Calculated properties

Within r2SCAN meta-GGA, a neutral molybdenum antisite on the tellurium site (site 1 of 4) in TiMo3Te8 (Cm, no. 8) (24-atom supercell, referenced to the pure elements) (remark: doubtful: it includes the strain energy of another functional's geometry) is found to have an energy of formation of 3.6 eV.
A neutral Zn interstitial in Sr3Zn8Ga3 (P-1) (28-atom cell, from the pure elements) was studied in r2SCAN meta-GGA, where its energy of formation equals -0.4 eV.
Within r2SCAN meta-GGA, a neutral gallium antisite on the phosphorus site (site 2 of 6) in Ga7P6Sb (R3m, no. 160) (42-atom supercell, referenced to the pure elements) is found to have an energy of formation of 2.5 eV.
A neutral gallium monovacancy (5-fold site) in Mg3Ga2O6 (R3m, no. 160) (33-atom supercell, referenced to the pure elements) was studied in r2SCAN meta-GGA, where its energy of formation equals 9.4 eV.
Within HSE06 hybrid DFT, a neutral antimony antisite on the bismuth site in Cs4Cu2SbBi (Amm2, no. 38) (32-atom supercell, referenced to the pure elements) (remark: doubtful: it includes the strain energy of another functional's geometry) is found to have an energy of formation of -0.3 eV.
A neutral magnesium antisite on the nickel site in Mg2Ni3Si Laves phase (24-atom supercell, referenced to the pure elements) was studied in rev-vdW-DF2 (remark: doubtful: it includes the strain energy of another functional's geometry), where its energy of formation equals 1.7 eV.
A neutral copper monovacancy (13-fold site) in ScCu5Sn2 (P4/mmm, no. 123) (32-atom supercell, referenced to the pure elements) was studied in PET-OMAD-S (machine-learned potential), where its energy of formation equals 0.0 eV.
A neutral aluminum antisite on the tantalum site in Ta2Ru5Al3 (P-1, no. 2) (30-atom supercell, referenced to the pure elements) was studied in r2SCAN+SOC (remark: doubtful: it includes the strain energy of another functional's geometry), where its energy of formation equals 0.1 eV.
A neutral barium monovacancy in Ba2Pd6SnSb (C2/m, no. 12) (30-atom supercell, referenced to the pure elements) was studied in GAM (remark: doubtful: it includes the strain energy of another functional's geometry), where its energy of formation equals 2.5 eV.
A neutral aluminum interstitial in ordered Ga1.5Al0.5NAs (Cm, no. 8) (32-atom supercell, referenced to the pure elements) was studied in DFT (PBEsol), where its energy of formation equals 0.6 eV.
Within DFT (PBEsol), a neutral tantalum antisite on the tungsten site (8-fold site) in Ta5W4Pd (P4/mmm, no. 123) (40-atom supercell, referenced to the pure elements) is found to have an energy of formation of 0.1 eV.
Within r2SCAN meta-GGA, a neutral F vacancy (site 2 of 2) in Li2PbF6 (R3) (36-atom cell, from the pure elements) is found to have an energy of formation of 3.0 eV.
A neutral selenium antisite on the gallium site (site 6 of 7) in ordered Ga0.875Al0.125Te0.5Se0.5 (P3m1, no. 156) (48-atom supercell, referenced to the pure elements) was studied in N12 (remark: doubtful: it includes the strain energy of another functional's geometry), where its energy of formation equals 2.2 eV.
A neutral molybdenum antisite on the tellurium site (site 1 of 3) in ordered MoS1.25Te0.75 (Pm, no. 6) (24-atom supercell, referenced to the pure elements) was studied in N12 (remark: doubtful: it includes the strain energy of another functional's geometry), where its energy of formation equals 4.9 eV.
A neutral silicon monovacancy in Y2PtSi (Amm2, no. 38) (24-atom supercell, referenced to the pure elements) was studied in r2SCAN meta-GGA, where its energy of formation equals 1.8 eV.
A neutral Bi vacancy (site 1 of 2) in BaBi4O6Cl2 (I4/mmm) (26-atom cell, from the pure elements) was studied in MACE-MPA-0 (machine-learned potential) (remark: doubtful: it includes the strain energy of another functional's geometry), where its energy of formation equals 3.8 eV.
A neutral Ir vacancy (next to 12 Ir) in VIr7 (Fm-3m) (32-atom cell, Ir-rich) was studied in r2SCAN+D3(BJ), where its energy of formation equals 2.2 eV.
A neutral nitrogen antisite on the carbon site (next to 6 Ta) in Ta4WC2N3 (P3m1, no. 156) (40-atom supercell, referenced to the pure elements) was studied in DFT (PBEsol), where its energy of formation equals -2.1 eV.
Within HSE06 hybrid DFT, a neutral oxygen monovacancy (3-fold site) in MgRh2BiO6 (R3, no. 146) (40-atom supercell, referenced to the pure elements) (remark: doubtful: it includes the strain energy of another functional's geometry) is found to have an energy of formation of 2.9 eV.
Within DFT (PBEsol), a neutral antimony monovacancy in LaPtSbO6 (P312, no. 149) (54-atom supercell, referenced to the pure elements) (remark: doubtful) is found to have an energy of formation of 9.8 eV.
Within OFR2, a neutral barium monovacancy in ordered Ba0.5Ca0.5ZnSn (P-3m1, no. 164) (24-atom supercell, referenced to the pure elements) (remark: doubtful: it includes the strain energy of another functional's geometry) is found to have an energy of formation of 3.4 eV.
Within r2SCAN meta-GGA, a neutral Cl vacancy in Rb2KRhCl6 (P-3m1) (30-atom cell, from the pure elements) is found to have an energy of formation of 2.4 eV.
Within PET-OMat-S (machine-learned potential), a neutral iridium monovacancy (site 3 of 3) in La4Ir3Cu (Pmm2, no. 25) (32-atom supercell, referenced to the pure elements) is found to have an energy of formation of 1.3 eV.
The neutral hydrogen interstitial in Rb2CoNi2S4 (Fmmm, no. 69) (36-atom supercell, referenced to the pure elements) was studied in AM05 (remark: doubtful: it includes the strain energy of another functional's geometry), where its energy of formation equals 0.0 eV.
A neutral Al vacancy (site 3 of 5) in Pt3NiCuAl7 (Amm2) (24-atom cell, from the pure elements) was studied in MS-PBEl (remark: doubtful: it includes the strain energy of another functional's geometry), where its energy of formation equals 3.4 eV.
Within r2SCAN meta-GGA, a neutral Ti vacancy (site 3 of 3) in Ti6TaAlC4 (P-6m2) (48-atom cell, from the pure elements) is found to have an energy of formation of 7.8 eV.
Within BEEF-vdW, a neutral niobium antisite on the tungsten site (site 2 of 3) in ordered Ta0.2Nb0.8W (P4/mmm, no. 123) (40-atom supercell, referenced to the pure elements) (remark: doubtful: it includes the strain energy of another functional's geometry) is found to have an energy of formation of 0.2 eV.
The neutral carbon interstitial in GdPd2O4 (I41/a, no. 88) (28-atom supercell, referenced to the pure elements) was studied in BEEF-vdW (remark: doubtful: it includes the strain energy of another functional's geometry), where its energy of formation equals 2.6 eV.
Within r2SCAN meta-GGA, a neutral Al-on-As antisite (next to 1 Al and 3 B) in GaAl2BAs4 (R3m) (32-atom cell, from the pure elements) is found to have an energy of formation of 1.7 eV.
Within r2SCAN meta-GGA, a neutral vanadium monovacancy (site 3 of 6) in V16SiC4 (C2/m, no. 12) (42-atom supercell, referenced to the pure elements) is found to have an energy of formation of 1.9 eV.
A neutral aluminum interstitial in Nb4AlC2As (P-6m2, no. 187) (32-atom supercell, referenced to the pure elements) was studied in HSE06 hybrid DFT (remark: doubtful: it includes the strain energy of another functional's geometry), where its energy of formation equals 1.1 eV.
A neutral rhodium interstitial in Rh2AgSe4 (I41/amd, no. 141) (28-atom supercell, referenced to the pure elements) was studied in SCAN+rVV10 (remark: doubtful: it includes the strain energy of another functional's geometry), where its energy of formation equals 0.8 eV.